Computed values

In the lab, PbS (Fm-3m) shows a cohesive energy of 570 kJ/mol (heats of formation). In the lab, PbS (cubic, Fm-3m) shows a density of 7.6 g/cm³ (298 K). With r2SCAN+rVV10, we obtain for lead sulphide in Pnma a density of 7.58 g/cm³, an energy above competing phases of 14 meV/atom and a cohesive energy of 3.75 eV/atom.

With DFT-r2SCAN, we obtain for lithium manganese dioxide in I-42d a net moment of 0.00 μB per atom.

With DFT-PBE, we obtain for Ba2HgO in Cmme a volume of 37.0 Å³ per atom.

Calculations on Mg2Hf7Os3Rh6 in P-3m1 with DFT-PBE yield an energy of formation of -0.76 eV per atom.